When VSCl (C2/m, #12) is calculated with rVV10, the volume is 19.0 Å³ per atom. We ran GFN1-xTB (tight binding) on Pb₃CdSe₂Te₂ (R3̄m, #166) and found that its volume is 27.7 Å³ per atom.